formula	space group	theory	result
monoclinic thallium silver hafnium sulfide TlAgHfS₃	#11	r2SCAN	nearest-neighbour Ag–S distance 2.48 Å; nearest-neighbour Hf–S distance 2.51 Å; nearest-neighbour Tl–S distance 3.20 Å
monoclinic C₁₂H₁₃FO₄	#4	r²SCAN+rVV10	nearest-neighbour H–O distance 0.98 Å; nearest-neighbour C–H distance 1.08 Å; nearest-neighbour C–O distance 1.22 Å; nearest-neighbour C–F distance 1.35 Å; shortest C–C distance 1.38 Å
Sc6Ni2Sn	Immm	r2SCAN	shortest Ni–Ni distance 2.46 Å; nearest-neighbour Sc–Ni distance 2.50 Å; nearest-neighbour Sc–Sn distance 2.89 Å
monoclinic palladium rhodium selenide Pd₅RhSe₁₂	#12	r²SCAN+rVV10	nearest-neighbour Rh–Se distance 2.49 Å; nearest-neighbour Pd–Se distance 2.51 Å
monoclinic Au₃GeP₇	#11	r2SCAN	shortest P–P distance 2.19 Å; nearest-neighbour Au–P distance 2.41 Å; nearest-neighbour Ge–P distance 2.48 Å
tetragonal Rb₃SiH₇	#127	r2SCAN	nearest-neighbour Si–H distance 1.60 Å; nearest-neighbour Rb–H distance 2.86 Å
SrCuAs	I41md	r2SCAN	nearest-neighbour Cu–As distance 2.45 Å; nearest-neighbour Sr–Cu distance 3.23 Å
rhombohedral yttrium uranium carbide YUC₂	#166	r2SCAN	nearest-neighbour U–C distance 2.43 Å; nearest-neighbour Y–C distance 2.63 Å
LaPtAuCd2	I4mm	r2SCAN	nearest-neighbour Pt–Au distance 2.70 Å; nearest-neighbour Pt–Cd distance 2.84 Å; nearest-neighbour La–Pt distance 3.16 Å
rhombohedral manganese scandium indium oxide Mn₂ScInO₆	#146	r²SCAN+U	nearest-neighbour Mn–O distance 1.94 Å; nearest-neighbour Sc–O distance 2.06 Å; nearest-neighbour In–O distance 2.12 Å
Cs2PbNp2Se6	C2/m	r²SCAN+rVV10	nearest-neighbour Np–Se distance 2.84 Å; nearest-neighbour Pb–Se distance 3.07 Å; nearest-neighbour Cs–Se distance 3.59 Å
trigonal potassium calcium praseodymium bromide KCaPrBr₆	#163	r²SCAN+rVV10	nearest-neighbour Ca–Br distance 2.88 Å; nearest-neighbour Pr–Br distance 2.92 Å; nearest-neighbour K–Br distance 3.25 Å
Ra3SrSe4	Cmmm	r²SCAN+rVV10	nearest-neighbour Sr–Se distance 3.24 Å; nearest-neighbour Ra–Se distance 3.34 Å
monoclinic Sc₃Hf₂Co₂ intermetallic	#12	r2SCAN	nearest-neighbour Hf–Co distance 2.51 Å; nearest-neighbour Sc–Co distance 2.64 Å
tetragonal potassium barium cerium fluoride KBa₂CeF₈	#119	r²SCAN+U	nearest-neighbour Ce–F distance 2.43 Å; nearest-neighbour Ba–F distance 2.66 Å; nearest-neighbour K–F distance 2.71 Å
LaIn(AsO4)2	I-4	r2SCAN	nearest-neighbour As–O distance 1.70 Å; nearest-neighbour In–O distance 2.28 Å; nearest-neighbour La–O distance 2.41 Å
tetragonal lanthanum manganese ruthenium silicide La₄Mn₃RuSi₄	#115	r2SCAN	nearest-neighbour Mn–Si distance 2.47 Å; nearest-neighbour Ru–Si distance 2.47 Å; nearest-neighbour La–Si distance 3.12 Å
Rh5Sb	Cmmm	r2SCAN	shortest Rh–Rh distance 2.67 Å; nearest-neighbour Rh–Sb distance 2.74 Å
Y5Sn	Cmmm	r2SCAN	nearest-neighbour Y–Sn distance 3.43 Å; shortest Y–Y distance 3.44 Å
monoclinic Na₂Y₃(TeO₃)₄Cl₃	#15	r2SCAN	nearest-neighbour Te–O distance 1.87 Å; nearest-neighbour Na–O distance 2.26 Å; nearest-neighbour Y–O distance 2.30 Å; nearest-neighbour Na–Cl distance 2.92 Å
MnV(PO4)2	P1	r²SCAN+U	nearest-neighbour P–O distance 1.49 Å; nearest-neighbour V–O distance 1.81 Å; nearest-neighbour Mn–O distance 1.88 Å
Ba2Pd6BAs	R-3m	r2SCAN	nearest-neighbour Pd–B distance 2.12 Å; nearest-neighbour Pd–As distance 2.62 Å; nearest-neighbour Ba–Pd distance 3.19 Å
monoclinic lithium iron gallium oxide Li₂FeGaO₄	#10	r²SCAN+U	nearest-neighbour Ga–O distance 2.00 Å; nearest-neighbour Fe–O distance 2.03 Å; nearest-neighbour Li–O distance 2.13 Å
triclinic C₈H₁₆Cl₅NbO₂	#2	r²SCAN+rVV10	nearest-neighbour H–C distance 1.08 Å; nearest-neighbour C–O distance 1.30 Å; shortest C–C distance 1.37 Å; nearest-neighbour Nb–O distance 1.84 Å; nearest-neighbour Nb–Cl distance 2.36 Å